Compound	Symmetry	Method	Remark	Result
orthorhombic YPt$_{2}$Zn$_{3}$	Imm2, no. 44	HSE	-	atomic volume 16.9 Å³ per atom
rhombohedral LiCo$_{2}$IO$_{6}$	R3, no. 146	SevenNet-0 (machine-learned potential)	doubtful: it relaxed to a cell whose proportions differ from the given one's by over 8%	lowest optical-branch frequency at the BZ center (negative for an imaginary mode) 114.9 1/cm